Task: estimate the PBE+D3(BJ) result for Ta2WMoS8 in Pmm2 (-1% biaxial strain in the (010) plane).
Answer: density of states within about 0.4 eV of the Fermi energy 0.422 states/eV per atom

Task: estimate the DFT (LDA) result for Ta3AlC2 MAX phase.
Answer: density of states within about 0.4 eV of the Fermi energy 0.201 states/eV per atom

Task: estimate the WC result for MnFe3Ni3Co in No. 25.
Answer: density of states within about 0.4 eV of the Fermi energy 1.128 states/eV per atom, spin polarisation in the vicinity of the Fermi level -37.90 % and largest atomic spin magnetic moment 2.948 μ_B

Task: estimate the DFT (r2SCAN) result for TaVN2 in P3m1 (-1% uniaxial strain along [0001]).
Answer: density of states within about 0.4 eV of the Fermi energy 0.540 states/eV per atom, energy difference ΔE with respect to the unstrained lattice 1.924 meV per atom and uniaxial stress (+ tensile, − compressive) -5.296 GPa